Pd3Pt2Zn2, slab model of the (100) surface, ~13 Å thick, indexed on the ordered crystal's axes, outermost Pd replaced by Au
functional: HSE
calculated band gap E_g: 0.00 eV

Ba2Ca2OP2 in I4/mmm
functional: LMBJ
calculated band gap E_g: 1.32 eV